Calculated properties

crystal  space group  case  functional  adsorption energy of whole CH4 in r2SCAN [eV]
YNiGe  Pnma  (101) face  r2SCAN  -0.23